## Pt3Zn3AlSn intermetallic (space group Amm2)
PBEsol results
density of states within about 0.2 eV of the Fermi energy: 0.304 states/eV per atom

## CuInO2 (copper indium oxide) (space group P4mm)
TPSS results
density of states within about 0.2 eV of the Fermi energy: 0.366 states/eV per atom
avg. Fermi velocity v_F: 4.949 10⁵ m/s

## W3Al intermetallic (space group Pm-3n)
PBEsol results
density of states within about 0.2 eV of the Fermi energy: 0.413 states/eV per atom
isotropic shear modulus μ (Hill approximation): 152.1 GPa
VRH-averaged elastic modulus E: 383.7 GPa
C11: 537.6 GPa
C12: 134.0 GPa
C44: 125.7 GPa

## MnZnTe2 (manganese zinc telluride) (space group R-3m), +1.6% uniaxial strain along [0001]
PBEsol results
density of states within about 0.2 eV of the Fermi energy: 0.510 states/eV per atom
avg. Fermi velocity v_F: 4.901 10⁵ m/s
DOS spin polarization near E_F: -2.69 %
largest single-site spin moment (m_max): 3.565 μB
strain energy per atom: 1.224 meV per atom
stress along the uniaxial loading direction (positive for tension): 1.054 GPa